Calculated properties

Crystal; Symmetry; Case; Theory; Remark; Result
monoclinic Al4B3P7; Cm; -; PBE; doubtful; hole eff. mass (directional harmonic avg.) 0.356 m_e
tetragonal HgGeSeTe; P4/mmm; -; LDA; -; elastic Debye temperature θD 215.6 K
rhombohedral InGaAsSb; R3m; (0001) biaxial strain, ε∥ = +3%, ε⊥ = 0; LDA; -; "⟨dNN⟩ 2.636 Å; shortest As–X distance (X in the first shell) 2.628 Å; largest As–ligand distance in the first coordination shell 2.636 Å"
Sc4InN5; I4/m; +2% biaxial strain in the (001) plane; r2SCAN; -; "energy difference ΔE with respect to the unstrained lattice 10.62 meV atom⁻¹; ⟨σ∥⟩ (tension positive) 7.226 GPa"
KLiZnS2; I-4m2; -; PBEsol; -; cell volume per atom 20.0 Å^3/atom
hexagonal Co4C2AsCl; P-6m2; -; r2SCAN; -; DOS near EF (about ±0.2 eV) 0.397 states/eV per atom
half-Heusler MgCuSb; -; (001) biaxial strain, ε = +0.75%; r2SCAN; -; DOS near EF (about ±0.2 eV) 0.098 states/eV per atom
Be4SeTe3; P-4m2; -; PET-OMAD-S (machine-learned potential); -; lowest zone-center optical phonon frequency (negative if imaginary) 75.80 cm⁻¹